Calculated properties

| Compound | Symmetry | System | Theory | Computed band gap Eg [eV] |
|---|---|---|---|---|
| GaNiRuSi | Pmmm | lattice fixed to that of RuNiGaAl | r2SCAN | 0.00 |
| PbSbSc₂ | R3̄m | - | OFR2 | 0.00 |